Sr3PbO4 in Fmm2
functional: HSE
p-type Fermi surface complexity factor calculated with the HSE06 hybrid functional: 2.7
hole mass m_h along the lowest-mass direction with the HSE06 hybrid functional: 0.30 mₑ
maximum effective mass of holes over all directions with the HSE06 hybrid functional: 2.52 mₑ
HSE06 minimum direct VB1–VB2 splitting near the VBM: 2.06 eV
assured hole Fermi surface complexity factor (HSE06): 2.7
assured DOS mass m_d* for holes from HSE06: 0.90 mₑ

tetragonal silver magnesium indium telluride AgMg2InTe4 in I-42m
functional: HSE
p-type Fermi surface complexity factor calculated with the HSE06 hybrid functional: 1.9
hole mass m_h along the lowest-mass direction with the HSE06 hybrid functional: 0.67 mₑ
maximum effective mass of holes over all directions with the HSE06 hybrid functional: 0.74 mₑ
HSE06 minimum direct VB1–VB2 splitting near the VBM: 0.00 eV
assured hole Fermi surface complexity factor (HSE06): 1.9
assured DOS mass m_d* for holes from HSE06: 1.04 mₑ

trigonal thallous fluoride in P-3m1
functional: HSE
p-type Fermi surface complexity factor calculated with the HSE06 hybrid functional: 8.5
hole mass m_h along the lowest-mass direction with the HSE06 hybrid functional: 1.69 mₑ
maximum effective mass of holes over all directions with the HSE06 hybrid functional: 4.05 mₑ
HSE06 minimum direct VB1–VB2 splitting near the VBM: 0.58 eV
assured hole Fermi surface complexity factor (HSE06): 8.5
assured DOS mass m_d* for holes from HSE06: 11.53 mₑ

tetragonal silver magnesium aluminum selenide AgMg2AlSe4 in I-42m
functional: HSE
p-type Fermi surface complexity factor calculated with the HSE06 hybrid functional: 2.8
hole mass m_h along the lowest-mass direction with the HSE06 hybrid functional: 1.81 mₑ
maximum effective mass of holes over all directions with the HSE06 hybrid functional: 2.81 mₑ
HSE06 minimum direct VB1–VB2 splitting near the VBM: 0.10 eV
assured hole Fermi surface complexity factor (HSE06): 1.1
assured DOS mass m_d* for holes from HSE06: 1.63 mₑ